Calculated properties

Compound & Symmetry & Method & Result \\
\hline
NiInCr$_4$S$_8$ (nickel indium chromium sulfide) & No. 216 & r2SCAN & rms atomic displacement of nickel per Cartesian direction at 298 K 0.092 Å; rms atomic displacement of indium per Cartesian direction at 298 K 0.083 Å; rms atomic displacement of chromium per Cartesian direction at 298 K 0.077 Å; rms atomic displacement of sulfur per Cartesian direction at 298 K 0.080 Å \\
CsCl-type ScIr & - & r2SCAN & rms atomic displacement of scandium per Cartesian direction at 298 K 0.064 Å; rms atomic displacement of iridium per Cartesian direction at 298 K 0.061 Å \\